{"compound": "cluster of 5 Co atoms on the clean Ti termination of TiN(111)", "system": "lowest flat-lying form", "method": "PBEsol", "remark": "the slab's magnetism may be an artefact", "shortest Co-Co distance within the cluster [Å]": 2.38, "shortest distance to a surface Ti atom [Å]": 2.29, "net Bader charge on the cluster [e]": -3.06, "net Hirshfeld spin moment on the cluster [μB]": 4.6, "adhesion energy against the free cluster frozen in this shape (positive if bound) [eV]": 14.89}